DFT results

1. orthorhombic Cu$_2$RbI$_3$ (space group Cmcm, orthorhombic): DFT (r2SCAN) magnetic moment 0.00 μB per atom